r2SCAN run on Ag1 In4 Rh5(101) in P4/mmm, No. 123, t_film = 12.5 Å finished: mean distance to the nearest neighbour = 2.689 Å, distance between the film's outermost nuclei = 11.75 Å, shortest distance between two atoms = 2.589 Å
r²SCAN+rVV10 run on Cr8 V1(100) in I4/mmm, No. 139, t_film = 4.2 Å (remark: doubtful: it includes the strain energy of another functional's geometry) finished: surface energy = 2.5 J/m²
HSE06 run on CaMgIn in P4/nmm, (100) surface, 17.8 Å film finished: calculated band gap = 0.0 eV
PBEsol run on Nb1 Si6 Ta3 V6 in Amm2, No. 38, substitutional tin impurity at the tantalum site (Sn_Ta) (next to 5 Si, 2 Ta and 8 V), 1 out of 6 finished: density of states within about 0.4 eV of the Fermi level = 0.768 states/eV per atom
PBEsol run on Co1 Hf2 Si2(010) in C2/m, No. 12, t_film = 7.7 Å finished: surface energy = 2.7 J/m²
PET-MAD-S 1.6 (machine-learned potential) run on lanthanum(III) selenide (La2Se3) in P21/m, No. 11 finished: volume = 31 Å³ per atom
r2SCAN run on full-Heusler HfNi2Sn in Fm-3m, No. 225, substitutional tantalum impurity at the hafnium site (Ta_Hf), 1 out of 8 (remark: doubtful) finished: substitution energy = 1.1 eV
PET-OMAD-S (machine-learned potential) run on Hg1 S1 Sn1 in P3m1, No. 156 (remark: without LO-TO splitting) finished: top optical phonon = 201 cm⁻¹
PBEsol run on Ge1 Mn1 Pr1(100) in P4/nmm, No. 129, t_film = 8.0 Å finished: work function = 2.9 eV
PBEsol run on Ti2NbSb in P4/mmm, (110) surface, 9.7 Å film finished: surface energy = 1.5 J/m²
AM05 run on AuSnSb in P3m1, neutral Sb vacancy, 27-atom cell, from the pure elements (remark: doubtful: it includes the strain energy of another functional's geometry) finished: defect formation energy = 1.3 eV
r²SCAN+SOC run on ordered Ta0.5Nb0.5Mo(110) in P4/mmm, No. 123, t_film = 4.5 Å finished: density of states within about 0.2 eV of the Fermi level = 1.281 states/eV per atom